W2Mo5CrN8 in Pm (-2% uniaxial strain along [010]) was studied in SevenNet-0 (machine-learned potential), where its mean atomic volume equals 10.1 Å^3/atom.

orthorhombic In2SbCl in Pmn2_1, No. 31 was studied in PET-OMat-S (machine-learned potential), where its mean atomic volume equals 31.3 Å^3/atom.